[PBE] dolomite calcium magnesium carbonate (R-3): formation energy = -2.2 eV per atom; vs lab value: formation enthalpy = -558.8 kcal/mol, or -2.423 eV/atom (298 K)